First-principles data

Si(100)-(2×1) slab, one OH plus one H per dimer, every OH on the same row side, etch step (*Si)2(*SiH)Si(OH) + HF(g) + H2O(g) → (*Si)2SiF(OH) + *SiH2 + H2O(g) (HF breaking the Si-Si dimer bond, with H2O as the proton's relay), 1.18 nm^2 surface supercell by HSE06-D3(BJ)//r²SCAN+rVV10 (remark: not checked against measurements) => co-adsorption energy of both molecules before reaction (negative if bound) -1.12 eV, reaction energy (from the separated reactants to the separated products) -1.31 eV
amorphous InGaZnO4 of low density (4.75 g/cm³), O atom (neighbours Zn at 1.90 Å (which has 4 O), In at 2.07 Å (4 O), In at 2.15 Å (5 O); 2.91 Å from the defect) at an O vacancy holding two H (charge 0; as two H on metals; the missing O was bonded to 2 In and 1 Ga; nearest metals Ga at 1.9 Å, In at 2.3 Å, In at 2.3 Å, In at 3.5 Å and Zn at 4.0 Å) by HSE06 ΔSCF on r²SCAN geometries (remark: not checked against measurements; a learned potential made the glass) => core-level O 1s binding-energy shift (relative to its element's mean in the defect-free film) -0.28 eV
Al-doped rutile TiO2 with 2 Al replacing Ti and 1 O vacancy per 8 formula units, lowest arrangement found, (101) film strained 50% of the way to the lattice of RuO2, space group P1, the ideal rutile cell's axes, single domain at 0 K and fixed strain by r²SCAN+rVV10 with PBEsol's Born charges and ε∞ (remark: this method missed its lab check; undoped rutile TiO2 comes out much too soft) => mean static permittivity 42.3, static permittivity normal to the film 59.1, static permittivity along a 30.3, static permittivity along b 29.5, static permittivity along c 67.1
loss of one H atom from adsorbed CH3CHOH to the Ni(111) surface, leaving CH2CHOH* and H* by harmonic transition-state theory on RPBE//rev-vdW-DF2 => log10 of the forward rate constant in s⁻¹ (200 °C) 6.9, log10 of the forward rate constant in s⁻¹ (300 °C) 8.0, log10 of the forward rate constant in s⁻¹ (400 °C) 8.7, log10 of the backward rate constant in s⁻¹ (300 °C, per site at unit coverages) 6.1